Computed values

PdCu₂Si [I4/mmm, no. 139]
functional: WC
electronic density of states near the Fermi level (within about 0.2 eV): 0.305 states/eV per atom
mean magnitude of the group velocity on the Fermi surface: 7.988 10⁵ m/s

Cr₅Si [Cmmm, no. 65]
functional: r2SCAN
electronic density of states near the Fermi level (within about 0.2 eV): 0.431 states/eV per atom